According to RPBE, a single Au adatom on the Mo(110) surface (remark: the same calculation in r2SCAN+rVV10 missed its lab check on metal adatoms) has an E_b of the adatom relative to the free atom (negative = bound) of -3.146 eV. At the r2SCAN ΔSCF on r2SCAN+rVV10 geometries level, a C atom (in C3H7ClSi; bonded to 2 H, C and Si) of the adsorbed product of the step O-H* + O-Si(nPr)Cl2* → (O)2Si(nPr)Cl* + HCl (earlier: Si(nPr)Cl3 binds at O-H and loses Cl as HCl) on am-SiO2 with a surface OH concentration of 4.1 per nm² (adsorbed at an areal density of 0.69/nm²) (remark: its lab check passed, but had no case like this; one small patch, and a learned potential made the glass; the surface is metastable, as it has a lower form; the product may have lower forms) shows a C 1s binding energy (referenced to the vacuum level of the adsorbate-free surface, calibrated to one measured line) of 290.21 eV. According to DD-PBE0, H interstitial in amorphous In-Ga-Zn-O (In:Ga:Zn = 3:1:2) (168-atom model no. 6, E_F = E_CBM, chemical potential from ½H2) (remark: a learned potential made the glass; the activation energy is too high, to judge by measurements; the highest saddle's energy is only estimated; corrected for the glass's own relaxation) has a formation plus migration energy for long-range diffusion, from the lowest-energy site, charge state +1 of 0.32 eV. According to r2SCAN+rVV10, Pca2₁ HfO2 with 3.12% Ba on cation sites, compensated by vacancies on 1.56% of O sites (film orientation (001), 0% biaxial strain, single quasi-random Hf31BaO63 supercell, lowest unconstrained path located for switching 32 formula units) has a V_TS per cation of 33.45 Å³ and a calculated energy band gap (at the transition state) of 4.47 eV. According to HSE06 on r2SCAN geometries, a Ga atom (neighbours O at 1.83, 1.87 and 1.88 Å; nearest metal Ga at 2.90 Å; 4.12 Å from the defect) with the most spin in its sphere at an O vacancy holding one H (charge 0; as H on metal; the missing O was bonded to 1 Ga and 3 Zn; nearest metals Ga at 1.8 Å, Zn at 1.9 Å, Zn at 2.2 Å, Zn at 2.7 Å and Zn at 3.3 Å) in non-crystalline In–Ga–Zn oxide with [In]:[Ga]:[Zn] = 1:3:6 (remark: a learned potential made the glass; this form is never the stable one in HSE06) has a s-like net spin within the atom's PAW radius of 0.133 electrons, a p-orbital spin population in the atom's PAW sphere of 0.127 electrons and a l = 2 spin population in the atom's PAW augmentation sphere of 0.010 electrons. At the r2SCAN meta-GGA level, Sn-doped SiGe (F-43m, 3.7×10²⁰ cm⁻³, 1.56% of Si sites substituted) (chemically ordered alloy, periodic neutral impurities, r2SCAN lattice of the undoped host, spin-orbit coupling neglected) (remark: not checked against measurements) shows a calculated undoped host band gap of 0.774 eV and a calculated energy gap between the highest occupied and lowest unoccupied bands of the doped cell on the k-point mesh of 0.756 eV. At the LC-ωPBE-D3(BJ)/SMD//B3LYP-D4 level, the aqueous cleavage of the Ti-O bond of Ti(OH)3-OTi(OH)3 (a cluster model of TiO2) by OH⁻ (3 further explicit waters, etchant at 1 mol/L, hydrolysis) (remark: this method missed its lab check; includes the metal's uptake of water; the metal may hold too few waters; forms with a further bridge, which can be much lower, were left out) shows a complexation free energy at 25 °C (reactant complex minus separated reactants) of -37.1 kJ mol⁻¹, a transition-state Gibbs energy with respect to the separated reactants (Ti–O scission, 25 °C) of 1.6 kJ mol⁻¹ and a Gibbs free energy of the product complex relative to the separated reactants at 25 °C of -15.3 kJ mol⁻¹. At the r2SCAN+rVV10//rev-vdW-DF2 level, RuOF* on I-precovered Ru(0001), 5.9 I nm⁻² (periodic surface cell of 1.02 square nanometres) (remark: the same calculation in rev-vdW-DF2 missed its lab check on clean surfaces; may be bound too weakly, as this method favours another spin) shows an adsorption energy (negative values indicate binding) of -4.26 eV and a weakening of adsorption relative to the clean surface (positive if weaker) of 1.03 eV. At the r2SCAN meta-GGA level, the Σ7 (21-30) twin boundary in WC-type TaN (remark: may include another fault beside the boundary; a lower structure may exist) shows a minimum N-N internuclear distance of 2.54 angstrom, a closest N-Ta approach of 1.96 angstrom and a minimum Ta-Ta internuclear distance of 2.88 angstrom. At the r2SCAN-D4//PBE0-D3(BJ) level, the gas-phase reaction cyclo[CH(CH2CH3)CH2CH2CH2CH2CH2] → cyclo[C(CHCH3)CH2CH2CH2CH2CH2] + H2 (remark: not checked against measurements) shows a ΔH_r(T = 298 K) of 115.4 kJ mol⁻¹. At the scalar-relativistic r2SCAN level, an isolated pair of neutral Kr and Mo atoms (lowest electronic state found, spin-unrestricted) shows an excess of α over β electrons at an interatomic distance of 2.2 Å of 6, an excess of α over β electrons at an interatomic distance of 2.4 Å of 6, an excess of α over β electrons at an interatomic distance of 2.6 Å of 6, an excess of α over β electrons at an interatomic distance of 2.8 Å of 6, an excess of α over β electrons at an interatomic distance of 3 Å of 6 and an excess of α over β electrons at an interatomic distance of 3.25 Å of 6. According to r2SCAN meta-GGA, interstitial C in cubic SrTiO3 (Pm-3m, No. 221) (remark: the perfect host is probably unstable at 0 K; the spin is unsure; a lower state may be missing; this charge state isn't settled) has a μ_C in the PAW sphere at defect charge state q = -1 of 0.32 Bohr magnetons. At the r2SCAN+rVV10 on rescaled rev-vdW-DF2 geometries level, Mo substituting for one Zr atom at a depth of 4.6 Å in Si-terminated ZrSi2(021) (axes c < a < b) (remark: the same calculation in rev-vdW-DF2 missed its lab check on pure metals) shows a reaction energy ΔE for host + Mo(s) → Mo-substituted host + Zr(s) of 2.00 eV. At the PBEsol Born charges level, the cell's unreacted O-H bonds (15, held in place) around the step O-H* + HfCl4 → O-HfCl3* + HCl on hydroxylated α-Al2O3(0001) with a bridging OH density of 15.3 nm⁻² (slab model with a cell area of 1.4 nm²) (remark: not checked against measurements; the product may have lower forms; rough, from few k-points) shows a total stretching-mode intensity I_IR after the reaction step (surface-normal field) of 100 km/mol. According to HSE06 on r2SCAN geometries, a Ga atom (bonded to 4 O; to 5 O without the defect; 3.22 Å from the defect) at an O vacancy holding one H (charge -1; as H on metal; the missing O was bonded to 1 In, 1 Ga and 1 Zn; nearest metals Ga at 1.8 Å, Zn at 2.1 Å, In at 2.6 Å, Zn at 2.7 Å and Zn at 3.3 Å) in amorphous InGaZnO4 (a-InGaZnO4) (remark: such values missed their lab check; a learned potential made the glass; it may ionize in a larger cell; metals trap two of the electrons, and in HSE06 such forms are almost never as stable as charge +1; includes a lasting rearrangement of the glass) has a gallium-71 quadrupolar coupling C_Q of 18.7 MHz. At the r2SCAN+rVV10 level, Pca2₁ ZrO2 with 6.25% Y on cation sites, compensated by vacancies on 1.56% of O sites ((001) film, biaxial strain ε = 0%, one quasi-random cation arrangement in a Zr30Y2O63 cell) shows a mean Bader charge on Y atoms of 2.24 e, a mean Bader charge on Zr atoms of 2.69 e and a mean Bader charge on O atoms of -1.35 e. At the PBE0-D3(BJ)//ωB97X-D3(BJ) level, the gas-phase dissociative ionization e⁻ + SnFBr → SnBr + F⁺ + 2 e⁻ (remark: not checked against measurements) shows a thermochemical threshold at 0 K of 22.34 eV. At the ωB97X-D3(BJ) level, gaseous Ir(OH)3 (name: trihydroxoiridium) shows a ZPVE of 1.189 eV, a lowest harmonic vibrational wavenumber of 200 1/cm and a highest harmonic vibrational frequency of 3766 1/cm. In the lab, AuSn (P63/mmc) shows a = 4.323, c = 5.523 Å (NiAs (B8) type, powder, X-ray diffraction). At the RPBE level, δ-AuSn shows a lattice constant a of 4.460 angstrom and a unit-cell edge length c of 5.723 angstrom. According to ωB97M(2) with measured sublimation enthalpies and rev-vdW-DF2's formation energy of the solid, the reaction Ru(acac)3(g) + 6 Al(CH3CH(CH2)CH3)3(g) → RuAl6(s) + Hacac(g) + 2 CH3CHCHC(CH3)O(g) + 18 CH3C(CH2)CH3(g) + 11/2 H2(g) + 2 H2O(g) (Hacac: acetylacetone (enol), acac: acetylacetonate) (remark: the same calculation in ωB97M-V missed its lab check) has a ΔH_r at 298 K of 9.22 eV. At the r2SCAN + Kubo-Greenwood on PBEsol geometries level, randomly placed Si vacancies in NiSi2 (Fm-3m) (5.8 per 100 lattice sites, or 9% of the Si sites, atoms at rest, averaged over directions) (remark: not checked against measurements) shows a ρ_res of 80.2 μΩ-cm and a residual resistivity per unit defect concentration of 14 μΩ cm per % of sites. At the HSE06 on r2SCAN geometries level, an H atom (neighbours Ga at 1.57 Å (which has 3 O); nearest O at 2.66 and 2.73 Å) at an O vacancy holding one H (charge 0; as H on metal; the missing O was bonded to 1 In and 2 Ga; nearest metals Ga at 1.9 Å, In at 2.1 Å, Ga at 2.1 Å, Ga at 3.1 Å and Ga at 3.6 Å) in amorphous InGaO_x (In/Ga = 1/5) (remark: a learned potential made the glass; this form is never the stable one in HSE06) shows a s-like net spin within the atom's PAW radius of 0.016 electrons. According to ωB97M-V//r2SCAN+rVV10, the etch step *Hf + *OH + HF(g) → *Hf-F + H2O(g) (HF turning OH into H2O) on hydroxyl-terminated monoclinic-phase HfO2(001) carrying 7.6 bridging OH groups per nm² (in-plane supercell area: 1.06 nm2) (remark: not checked against measurements; a better way to the gas may need less; the barrier may be largely the molecule's release from another site) has an overall activation energy with desorption included, taken as the largest climb from any state to a later one of 0.56 eV. According to HSE06 (partly with r2SCAN force constants) + T-matrix, a Br substitutional on Ge in zinc-blende GeSi (ordered approximant, net defect charge +1 e) (remark: not checked against measurements; rough, as its electronic state depends on the k-points; the real, disordered material conducts heat much less well; rough, as an atom is too loosely held to be harmonic) has a ν_res for phonon scattering of 1.7 THz. At the PBE0-D3(BJ)//ωB97X-D3(BJ) level, the gas-phase dissociative ionization e⁻ + HiPr-amd → CH3CHNC(CH3)NHCH(CH3)2 + CH3⁺ + 2 e⁻ (parent molecule: N,N'-diisopropylacetamidine) shows a thermochemical threshold at 0 K of 12.99 eV. At the B3LYP-D4/C-PCM level, the breaking of the Sn-O bond in a cluster model of SnO2, Sn(OH)3-OSn(OH)3, on reaction with HF in the aqueous phase (1 M etchant, 3 more waters treated explicitly, bond from the metal to the incoming group forms first) (remark: this method missed its lab check; the metal has fewer neighbors than in many solids, so may react far more easily than its film; the metal may hold too few waters; ωB97M-V's barriers on metals are below measured ones; forms with a further bridge, which can be much lower, were left out) shows a free-energy increase ΔG at 25 °C between the two states identified by ωB97M-V as setting the barrier of 45.6 kJ mol⁻¹. According to LAK on r2SCAN geometries, an O atom (bonded to 3 Zn; 3.77 Å from the defect) at interstitial H (charge -1; as a hydroxyl; nearest metals Zn at 2.5 Å, Zn at 2.5 Å, In at 2.5 Å, Zn at 2.6 Å and Zn at 2.8 Å) in amorphous InZnO_x (In/Zn = 1/2) (remark: such values missed their lab check; a learned potential made the glass; metals trap two of the electrons, and in HSE06 such forms are almost never as stable as charge +1; the sign means little, as η is near 1) has a ¹⁷O NMR quadrupolar coupling parameter C_Q of 2.90 MHz. According to PBE0-D3(BJ)//ωB97X-D3(BJ), gas-phase negative ion formation via e⁻ + GeHFCl → GeHF + Cl⁻ (remark: not checked against measurements) has a thermochemical threshold at 0 K of -0.84 eV. At the ωB97M-V//ωB97X-D3(BJ) level, the gas-phase dissociative electron attachment e⁻ + GaH2(NiPr2) → GaH2 + NiPr2⁻ (remark: not checked against measurements) shows a thermochemical threshold at 0 K of 2.62 eV. At the LAK on r2SCAN geometries level, an O atom (bonded to 3 In; to 4 In without the defect; 2.84 Å from the defect) at an O vacancy holding one H (charge +1; as H on metal; the missing O was bonded to 1 In and 3 Zn; nearest metals Zn at 2.0 Å, Zn at 2.1 Å, Zn at 2.4 Å, In at 2.5 Å and In at 3.0 Å) in non-crystalline In–Ga–Zn oxide with [In]:[Ga]:[Zn] = 3:1:1 (remark: such values missed their lab check; a learned potential made the glass) shows a ¹⁷O NMR quadrupolar coupling parameter C_Q of 4.08 MHz. At the PBEsol (partly with r2SCAN force constants) + T-matrix and Boltzmann transport level, Ti on Zn's site in wurtzite ZnO (P63mc) (charge +2, no free-carrier scattering, 1e20 defects/cm³, averaged over directions) (remark: the same calculation in r2SCAN missed its lab check on dopants that give free carriers; the defect's scattering is probably a little low) shows a LTC at 300 K with the defect modelled solely by changes in interatomic force constants of 36.0 W/(m K). At the r2SCAN-D4/SMD//B3LYP-D4 level, the aqueous cleavage of the In-N bond of In(OH)2(H2O)-NHIn(OH)2(H2O) (a cluster model of InN) by HCl (3 further explicit waters, etchant at 1 mol/L, its parts already together, a path on which the metal first binds the new group) (remark: this method missed its lab check; includes the metal's uptake of water; the metal may hold too few waters; forms with a further bridge, which can be much lower, were left out) shows a complexation free energy at 25 °C (reactant complex minus separated reactants) of -85.4 kJ mol⁻¹, a Gibbs free energy change from the separated reactants to the bond-intact intermediate bearing a new non-water ligand on the metal center at 25 °C of -100.7 kJ mol⁻¹, a ΔG‡(TS2) with respect to the separated reactants for In–N bond scission at 25 °C of -44.2 kJ mol⁻¹ and a Gibbs free energy of the product complex relative to the separated reactants at 25 °C of -97.6 kJ mol⁻¹.